Calculated properties

With r²SCAN+rVV10, we obtain for NaTaOCl4 (C2) a frequency of the lowest-lying optical mode of 32 cm^-1 and a top of the phonon spectrum at Γ with the LO–TO correction applied of 794 cm^-1.